{"formula": "alpha-Al2O3", "sg": "R-3c", "case": "Tc on Al's site, charge -2, atom: Al with 6 O at 1.91 to 1.96 Å, 2.5 Å from the defect", "xc": "PBEsol ΔSCF on r2SCAN geometries", "remark": "such values missed their lab check, which had only other elements", "Al 2p XPS chemical shift relative to the defect-free host [eV]": -1.14}